First-principles data

1. zinc-blende SiC, H_i center, 3C polytype, charge 0, spin 1/2, about Cs symmetry, nucleus: C with 1 H at 1.08 Å and 3 Si at 1.87 Å, 2.74 Å from the atom with the most spin: r²SCAN on HSE06 geometries (remark: this charge is never the stable one; the cell is far too small for this state; in a test radical the isotropic part was over 25% off the all-electron value) isotropic ¹³C hyperfine coupling a 41.6 MHz, axial ¹³C hyperfine coupling b (A∥ = a + 2b) 1.39 MHz
2. amorphous In-Ga-Zn oxide (In:Ga:Zn = 10:1:1), In atom (bonded to 5 O and 1 H; to 5 O without the defect; 1.98 Å from the defect) at interstitial H (charge -1; as H on metal; nearest metals In at 1.8 Å, In at 2.0 Å, Ga at 3.2 Å, In at 3.3 Å and Zn at 3.5 Å): LAK on r²SCAN geometries (remark: such values missed their lab check, which had only other elements; a learned potential made the glass; usually not the lowest form at this charge) quadrupole coupling C_Q of ¹¹⁵In -154 MHz
3. C at the asymmetric 86° grain boundary (8 -9 1 5)/(4 -3 -1 -15) in hcp Ru, lowest arrangement found, 7.72 solute atoms per nm²: r2SCAN meta-GGA (remark: the solute changed the boundary's structure; a lower structure may exist) shortest C-Ru distance 1.94 Å, mean Bader charge of the C solute atoms -0.80 e, mean Voronoi volume of the C solute atoms 10.2 Å³
4. (101)-oriented α-cristobalite SiO2 with a single-silanol surface concentration of 4.9 × 10¹⁴ cm⁻², C atom (in a molecule with no bond to the surface; bonded to 2 O and C) of intact adsorbed EtCOOH, adsorbed at an areal density of 0.61/nm²: r²SCAN ΔSCF on r²SCAN+rVV10 geometries (remark: its lab check passed, but had no case like this) core-level C 1s binding energy (from the vacuum level of the adsorbate-free surface, calibrated to one measured line) 294.88 eV
5. HfSiO4 glass, reaction Si-O + H2O → Si-OH + H-O of one molecule with one Si-O bond, at one 1.65 Å bond between the attacked Si (bonded to 4 O) and the leaving O (bonded to 1 Si and 2 Hf, at 102° and 127° to the bond), selected for its low transition state: r²SCAN+rVV10 (remark: a learned potential made the glass; other bonds change too; the highest of 2 saddles; rough, as the saddle's unstable mode wasn't resolved; the attacked bond doesn't fully break; a higher saddle may lie on the way) zero-point correction to the transition-state energy (relative to the free gas and the empty glass) 0.10 eV
6. orthorhombic Pca2₁ ZrO2, epitaxially strained to the (001) plane of the polar phase at +1% biaxial strain, in its own lowest-energy orientation: HSE06 on r²SCAN+rVV10 geometries (remark: not checked against measurements) energy relative to the polar Pca21 film -5.0 meV per formula unit
7. TiCl4 on fluorinated wurtzite ZnO(10-10), surface F density 11.9 × 10¹⁴ cm⁻², non-dissociative adsorption, θ = 0.75 nm⁻²: r²SCAN+rVV10 (remark: not checked against measurements; partly dissociated, with a bond stretched by over 18%; the surface is metastable, as it has a lower form; at best metastable, as a reacted form is lower in r2SCAN+rVV10; a bond of the surface opens) adsorption energy (negative if bound) -1.93 eV
8. amorphous Al2O3 with 7.2 OH per nm², reaction C3H9OSi* + H* → C3H10OSi at a full inhibitor layer of hexamethyldisilazane (bound by SiMe3(NHSiMe3) + H* → SiC3H9* + SiC3H11N; 2.7 per nm²), 1.11 nm² cell: transition-state theory on r²SCAN+rVV10 (remark: this method missed its lab check on layers' densities and losses; one patch of a glass that a learned potential made; the slab has a lower form) log10 of the net rate per site in s⁻¹, ignoring competing reactions (150 °C) 3.3, log10 of the net rate per site in s⁻¹, ignoring competing reactions (250 °C) 6.2, log10 of the net rate per site in s⁻¹, ignoring competing reactions (350 °C) 8.2, log10 of the net rate per site in s⁻¹, ignoring competing reactions (450 °C) 9.6
9. vapor-phase NH3 addition to MoO2Br2 producing MoO(NH2)(OH)Br2: r²SCAN-D4//ωB97X-D3(BJ) (remark: not checked against measurements) reaction enthalpy at 298 K 18.0 kJ/mol
10. Ge-I, Hg_Ge center, total magnetic moment 2 μB for q = 0 and 1 μB for q = -1: HISS (remark: the spin is unsure; a real capture probably passes through an excited state; the carrier changes its orbital on the way; such barriers missed their lab check, and real ones can be far lower) Marcus capture barrier (electron capture at charge 0) 2.25 eV, Marcus capture barrier (hole capture at charge -1) 0.05 eV
11. hydroxylated m-HfO2(-111) slab with 2.3 singly coordinated and 2.3 bridge-bonded OH groups per nm² of surface, surface Hf atom (bonded to 6 O, and to Cl of the adsorbate; 1.8 Å below the adsorbate-free surface's top heavy atom; one of 2 alike) beside intact adsorbed Si(nPr)Cl3, adsorbed at an areal density of 0.76/nm²: r²SCAN ΔSCF on r²SCAN+rVV10 geometries (remark: its lab check passed, but had no case like this; its calibration, in a metal, may not carry over; at best metastable, as a reacted form is lower; less sure for a transition metal in a compound) core-level Hf 4f7/2 binding energy (from the vacuum level of the adsorbate-free surface, calibrated to one measured line) 21.39 eV
12. gaseous YBr, name: yttrium monobromide: CCSD(T)//ωB97X-D3(BJ) (remark: not checked against measurements) vertical ionization energy 6.64 eV, adiabatic ionization energy 6.62 eV, vertical electron affinity 0.52 eV, adiabatic electron affinity 0.67 eV, anion vertical detachment energy 0.73 eV
13. CO adsorbed on CO-covered Rh(111) (initial coverage 4.0 per nm²), slab area 1.01 × 10⁻¹⁴ cm² per cell: rev-vdW-DF2 (remark: this method missed its lab check on clean surfaces) adsorption energy (negative if bound) -1.97 eV, change in adsorption energy from the clean surface (positive if weaker) 0.14 eV
14. (Ge, Ti)-codoped t-ZrO2 (P42/nmc) with dopants on 3.12% and 3.12% of cation sites, respectively, fully relaxed, single Zr30GeTiO64 SQS: r²SCAN+rVV10 (remark: not checked against measurements; the cell is held, and may deform if free) mean optical permittivity 5.10
15. reactant complex (RC) of the oxidative addition Ru(CO)4(g) + CH3CH2I(g) → Ru(C2H5)I(CO)4(g), singlet state: ωB97X-D3(BJ) entropy at 298 K and 1 bar relative to the separated reactants -166.2 J/(mol K), total Hirshfeld charge on the first reactant's atoms -0.18 e
16. gaseous Ge2⁺, quartet, cation of: digermanium: ωB97X-D3(BJ) Hirshfeld charge on each Ge atom 0.50 e, Hirshfeld spin population on each Ge atom 1.5
17. an interstitial N2 molecule in amorphous Ga-Zn oxide (Ga:Zn = 1:5), charge 0, as an N2 molecule, with N bonded to no metal, and N bonded to Zn at 2.37 Å: r2SCAN meta-GGA (remark: a learned potential made the glass) N-N bond length 1.098 Å, highest harmonic wavenumber of the defect's atoms, with the host held 2340 cm-1, mean Bader charge of that N -0.06 e
18. isolated Al adatom on Al(111) with 0.25 ML of Zn substituted into the surface layer: DFT (PBEsol) (remark: not checked against measurements; the added element's arrangement is assumed) hopping diffusion barrier in the easiest direction 0.149 eV, barrier for exchange with a surface atom 0.308 eV
19. gaseous SiH3(NsBu2), name: (di-sec-butylamino)silane (DSBAS): PBE0-D3(BJ)//ωB97X-D3(BJ) (remark: not checked against measurements) vertical ionization energy 7.76 eV, adiabatic ionization energy 7.40 eV
20. acac adsorbed on Si-terminated CoSi2(111), acac: acetylacetonate: rev-vdW-DF2 shortest bond from adsorbate O to surface Si 1.75 Å, longest C-C bond length within the adsorbate 1.49 Å, C-O bond length within the adsorbate 1.31 Å
21. dissociation of SiClN(C(CH3)(NCH3))(CH3)* into Me-amd* and SiCl* on Si-terminated NiSi2(111), Me-amd: N,N'-dimethylacetamidinate: rev-vdW-DF2 (remark: not checked against measurements) reaction energy (each species adsorbed separately) 0.17 eV
22. the gas-phase ligand exchange HfCl4 + SiH2Cl2 → HfHCl3 + SiHCl3: transition-state theory with Eckart tunneling on CCSD(T)//ωB97X-D3(BJ) (remark: not checked against measurements; a lower saddle may exist; its basis overbinds saddles with such heavy atoms, so the barrier is probably too low) log10 of the rate constant in cm³ molecule⁻¹ s⁻¹ (100 °C, high-pressure limit) -31.3, log10 of the rate constant in cm³ molecule⁻¹ s⁻¹ (200 °C, high-pressure limit) -27.9, log10 of the rate constant in cm³ molecule⁻¹ s⁻¹ (300 °C, high-pressure limit) -25.6, log10 of the rate constant in cm³ molecule⁻¹ s⁻¹ (400 °C, high-pressure limit) -24.0
23. the first transition state in the aqueous cleavage of the Si-Ge bond of SiH(OH)2-GeH3 (a cluster model of SiGe) by water, 3 further explicit waters, in pure water, associative path; at this point: Si-O forms: B3LYP-D4/C-PCM Si-Ge distance (bond to the leaving group) 2.393 Å, magnitude of the imaginary frequency 82 cm-1, Si-O distance (forming bond) 2.228 Å, angle between the forming bond and the bond to the leaving group 84 degrees
24. Hf(NEt2)4 adsorbed on bare TiN(100), non-dissociative adsorption, θ = 0.56 nm⁻²: r²SCAN+rVV10 net Bader charge on the adsorbate -0.17 e, work function change on adsorption -0.35 eV
25. amorphous indium-zinc oxide (1:1 In:Zn), O atom (bonded to 3 In and 1 Zn; to 4 In without the defect; 2.44 Å from the defect) at an O vacancy holding two H (charge 0; as two H on metals; the missing O was bonded to 4 In; nearest metals In at 2.1 Å, In at 2.1 Å, In at 2.3 Å, In at 2.5 Å and In at 3.5 Å): r2SCAN meta-GGA (remark: not checked against measurements; a learned potential made the glass; includes a lasting rearrangement of the glass; with the core hole its sign may differ) initial-state O 1s binding-energy shift (relative to its element's mean in the defect-free film) -0.03 eV, initial-state O 1s binding-energy shift (relative to the same atom without the defect) 0.09 eV
26. single Si vacancy at the Si-terminated IrSi(011) surface (MnP type), bulk-truncated surface, most stable termination: r²SCAN + transition-state theory with r²SCAN vibrations (remark: this method missed its lab check on pure metals' adatoms; the perfect crystal would probably distort at 0 K; the crystal distorts easily, so it may depend on the cell) log10 of the defect's own diffusion coefficient in cm²/s at 300 °C (across [100]) -15.5
27. CaMgPd intermetallic [Pnma], after r2SCAN structural relaxation, unit cell with b < a < c: PBEsol + Boltzmann transport with a constant relaxation time (remark: the same calculation in r2SCAN missed its lab check on Hall coefficients for a constant mean free path) ordinary weak-field Hall coefficient at 295 K (negative if electron-like) (field along a) -2.28 ×10⁻¹⁰ m³/C, ordinary weak-field Hall coefficient at 295 K (negative if electron-like) (field along b) 0.366 ×10⁻¹⁰ m³/C, ordinary weak-field Hall coefficient at 295 K (negative if electron-like) (field along c) -0.998 ×10⁻¹⁰ m³/C, ordinary weak-field Hall coefficient at 295 K (negative if electron-like) (averaged over directions) -0.971 ×10⁻¹⁰ m³/C
28. aqueous half-reaction [Sn(OH)4(H2O)2] + 2 H⁺ + 2 e⁻ ⇌ [Sn(OH)2(H2O)] + 3 H2O: ωB97M-V/C-PCM//B3LYP-D4 with no outer waters (remark: the same calculation in ωB97M-V/SMD missed its lab check) standard reduction potential vs SHE 0.29 V
29. amorphous InGaZnO4 quenched at 270 K/ps, O atom (bonded to 2 In and 1 Ga; 2.88 Å from the defect) at interstitial H (charge -1; as a hydroxyl; nearest metals In at 2.7 Å, In at 2.8 Å, Ga at 3.2 Å, In at 3.5 Å and Zn at 3.5 Å): r2SCAN meta-GGA (remark: not checked against measurements; a learned potential made the glass; it may ionize in a larger cell; metals trap two of the electrons, and in HSE06 such forms are almost never as stable as charge +1; without the cell's charged background, about 0.2 eV higher per unit of positive charge; with the core hole its sign may differ) initial-state O 1s binding-energy shift (relative to its element's mean in the defect-free film) -0.14 eV, initial-state O 1s binding-energy shift (relative to the same atom without the defect) -0.21 eV
30. an O vacancy in amorphous Ga2O3, 180-atom sample no. 6: HSE06 hybrid DFT (remark: a learned potential made the glass; not checked against measurements; the RPA puts such levels lower in energy; corrected for the glass's own relaxation) transition level below conduction band (+2/0, between each charge's most stable site) 0.21 eV
31. reaction Mo((CH3)3CN)(N(CH3)2)* → Mo((CH3)3CN)* + N(CH3)2* on Mo(110): harmonic transition-state theory on RPBE//rev-vdW-DF2 (remark: a bond is so stretched that an adsorbate may be little more than its pieces; a ligand is bound by another atom than usual) log10 of the backward rate constant in s⁻¹ (300 °C, per site at unit coverages) 5.5
32. Co solute at the Ir Σ5(210)[001] STGB (fcc), Ir-site substitution, solute areal density 6.05 nm⁻²: PBEsol + Landauer transport (remark: the same calculation in r2SCAN missed its lab check on pure metals' clean boundaries; the functionals differ widely on the added resistance; what a magnetic solute adds depends strongly on the functional; may not be converged) specific resistance of one spin channel alone (spin up) 1.37 fΩ m², specific resistance of one spin channel alone (spin down) 1.17 fΩ m²